Simulation summary

| crystal | system | functional | remark | result |
|---|---|---|---|---|
| previously adsorbate-free (110) face of InP loaded with 4.1 HCl per square nanometer | removal of one surface atom as PCl3(g), cell area 1.47 nm² | r²SCAN+rVV10 | not checked against measurements; an upper bound | minimum removal energy over the sites sampled, any ligands coming from the surface 6.02 eV |
| amorphous InGaZnO₄ generated with a cooling rate of 3 K/ps | Zn atom (neighbours O at 1.85, 1.90 and 2.02 Å; H at 1.66 Å; nearest metal Zn at 2.81 Å; 1.62 Å from the defect) at an O vacancy holding one H (charge -1; as H on metal; the missing O was bonded to 1 In, 1 Ga and 2 Zn; nearest metals Zn at 1.6 Å, Zn at 1.9 Å, Ga at 2.2 Å, In at 2.6 Å and Ga at 3.0 Å) | LAK ΔSCF on r²SCAN geometries | not checked against measurements; a learned potential made the glass; metals trap two of the electrons, and in HSE06 such forms are almost never as stable as charge +1; without the cell's charged background, about 0.2 eV higher per unit of positive charge | Zn 2p binding energy relative to the average for zinc in the defect-free film 0.17 eV |
| Q³ α-cristobalite SiO₂(101) surface (4.9 SiOH nm⁻²) | band of the C-C stretch of CH bonded to two C (mixed with the bend of CH bonded to two C; the 2nd highest in wavenumber of 4 such; one mode per cell) at the reacting site after the step O-H* + SiPh(OMe)3 → O-SiPh(OMe)2* + MeOH, simulation cell of 1.6 nm² | rev-vdW-DF2 | such values missed their lab check in r2SCAN+rVV10; the product may have lower forms | ν̃_harm 1334 cm^-1 |
| amorphous 1:2:1 indium-gallium-zinc oxide | Ga atom (bonded to 4 O at 1.79 to 1.86 Å), melt-quench model no. 4, without defects | HSE06 on r²SCAN geometries | such values missed their lab check; a learned potential made the glass | ⁷¹Ga C_Q 16.6 MHz |
| germanium-I | yttrium substitutional, RTA at 300 K, 1×10²⁰ cm⁻³ defects in the -1 charge state, Y displaced from the lattice site on relaxation, without phonon–carrier scattering | r²SCAN + T-matrix and Boltzmann transport | this method missed its lab check on dopants that give free carriers; rough, as an atom is too loosely held to be harmonic | frequency below which phonons carry 50% of the heat 1.1 THz; MFP at the 50% point of the phonon thermal conductivity accumulation function 200 nm |
| reaction cyclo[CH(SiH3)CHCHCHCH]* → cyclo[CH(SiH2)CHCHCHCH]* + H* on Si-terminated hexagonal MoSi2(10-11) | - | optB88-vdW//rev-vdW-DF2 | not checked against measurements | ΔE_rxn (species adsorbed separately) -0.75 eV |
| gas-phase dissociative electron attachment e⁻ + MeCpH → MeCp + H⁻ | parent molecule: 1-methylcyclopentadiene | r²SCAN-D4//ωB97X-D3(BJ) | not checked against measurements | thermodynamic energy threshold E_thr at 0 K 2.51 eV |
| hydroxylated anatase TiO₂(001), OH_t density = 4.7 nm⁻² (t = terminal) | reaction O-H* + (O)2TiCl2* → (O)3TiCl* + HCl (later ligand exchange; following O-H* + TiCl4 → O-TiCl3* + HCl and then O-H* + O-TiCl3* → (O)2TiCl2* + HCl; the grafted Ti is bonded to two O of the surface), surface supercell of 1.28 nm² | HSE06-D3(BJ)//r²SCAN+rVV10 | not checked against measurements; may be largely strain | reaction energy with products at infinite separation 1.22 eV; ΔE(ads. products), pre-desorption reaction energy 0.91 eV; desorption energy E_des (gaseous product) 0.31 eV |